r²SCAN+rVV10 gives LiCa (space group Pm-3m) a formation enthalpy of 0.01 eV per atom.
DFT-HSE06 gives Li4OsH6 (space group R-3c) a calculated direct gap Eg^dir of 4.01 eV.
DFT-r2SCAN predicts that AlB2-type niobium diboride has a density of 6.87 g/cm³, an E_coh per atom of 7.03 eV per atom and an electronic density of states at the Fermi level N(EF) of 0.33 per eV per atom. In the lab, it shows a density of 6.97 g/cm³ (hexagonal) and a cohesive energy of 480.3 kcal/mol (derived from the formation enthalpy).
VASP (HSE06, coarse mesh) gives −2%-strained Ga₃InAs₄ a band-to-band radiative recombination coefficient B of 1.38 10⁻¹⁰ cm³/s, a log10 of the direct hole Auger coefficient Cp of -28.84 cm⁶/s and a height of the lowest X or L valley of 0.404 eV.